DFT results

CsBi2F7, film, in (100) orientation,, roughly 7 angstroms thick, using the ordered phase's crystallographic axes, outermost fluorine atoms replaced by bromine by LDA -> IP 7.37 eV
(010) monoclinic ordered Mg0.5Cd0.5S0.5Se0.5 surface (Cm), film thickness 8.3 Å by PBEsol -> IP 6.18 eV
(11-20) trigonal SrMg2As2 surface (P-3m1), film thickness 8.8 Å by vdW-DF-cx -> IP 4.06 eV
(100) tetragonal CaPdBN surface (P4/nmm), film thickness 9.3 Å by HSE06 -> IP 3.11 eV